rhombohedral YOF (space group R-3m), Pt-on-Y substitution, in the growth that favours it most, with chemical potentials relative to the elements of 0 eV for Pt and -8.07 eV for Y by r2SCAN with HSE06 band edges (remark: not checked against measurements) → formation energy with Fermi level at valence band top (charge +3) -0.55 eV, formation energy with Fermi level at valence band top (charge +2) 0.02 eV, formation energy with Fermi level at valence band top (charge +1) 1.42 eV, formation energy with Fermi level at valence band top (charge 0) 3.11 eV, formation energy with Fermi level at valence band top (charge -1) 5.18 eV, formation energy with Fermi level at valence band top (charge -2) 9.80 eV
ordered Ga0.125Al0.875N (space group Cm), Au interstitial, an ordered alloy, in the growth that favours it most, with chemical potentials relative to the elements of -0.17 eV for Au by r2SCAN with HSE06 band edges (remark: a lower state may be missing; not converged with the cell's size; not checked against measurements) → formation energy with Fermi level at valence band top (charge 0) 10.14 eV, formation energy with Fermi level at valence band top (charge -1) 14.48 eV, formation energy with Fermi level at valence band top (charge -2) 20.24 eV
alpha-TeO2 (space group P41212), Li-on-Te substitution, in the growth that favours it most, with chemical potentials relative to the elements of -3.21 eV for Li and -0.97 eV for Te by r2SCAN with HSE06 band edges (remark: not checked against measurements) → formation energy with Fermi level at valence band top (charge -1) 4.91 eV, formation energy with Fermi level at valence band top (charge -2) 6.63 eV, formation energy with Fermi level at valence band top (charge -3) 7.86 eV, formation energy with Fermi level in mid gap 1.61 eV
zircon-type HfSiO4, Pt interstitial, in the growth that favours it most, with chemical potentials relative to the elements of 0 eV for Pt by r2SCAN with HSE06 band edges (remark: a lower state may be missing; not checked against measurements) → formation energy with Fermi level at valence band top (charge +2) 0.80 eV, formation energy with Fermi level at valence band top (charge +1) 3.64 eV, formation energy with Fermi level at valence band top (charge 0) 6.59 eV, formation energy with Fermi level at valence band top (charge -1) 12.21 eV, formation energy with Fermi level at valence band top (charge -2) 16.69 eV, formation energy with Fermi level at valence band top (charge -3) 23.43 eV
PbZrO3 (space group Pbam), Mn interstitial, in the growth that favours it most, with chemical potentials relative to the elements of -1.7 eV for Mn by r2SCAN with HSE06 band edges (remark: a lower state may be missing; not checked against measurements) → formation energy with Fermi level at valence band top (charge +4) -5.62 eV, formation energy with Fermi level at valence band top (charge +3) -4.89 eV, formation energy with Fermi level at valence band top (charge +2) -2.38 eV, formation energy with Fermi level at valence band top (charge +1) 0.90 eV, formation energy with Fermi level at valence band top (charge 0) 4.36 eV, formation energy with Fermi level at valence band top (charge -1) 7.87 eV
MgAl2O4 spinel, Pd interstitial, in the growth that favours it most, with chemical potentials relative to the elements of 0 eV for Pd by r2SCAN with HSE06 band edges (remark: a lower state may be missing; an unsure finite-size correction; not checked against measurements) → formation energy with Fermi level at valence band top (charge +3) -1.35 eV
BiSbTe3 (space group P2/m), Pt interstitial, an ordered alloy, in the growth that favours it most, with chemical potentials relative to the elements of -1.14 eV for Pt by r2SCAN+rVV10 with HSE06 band edges (remark: an unsure finite-size correction; a lower state may be missing; the defect may not keep this charge in a larger cell; not checked against measurements) → formation energy with Fermi level at valence band top (charge +4) 2.29 eV, formation energy with Fermi level at valence band top (charge +3) 2.17 eV, formation energy with Fermi level at valence band top (charge +1) 2.01 eV
c-BN, Ta interstitial, with the pure elements as reservoirs by hybrid DFT (HSE06) (remark: a lower state may be missing; not converged with the cell's size; the guest may have taken a host atom's site; a hybrid suits this metal reservoir poorly; not checked against measurements) → formation energy with Fermi level at valence band top (charge 0) 19.21 eV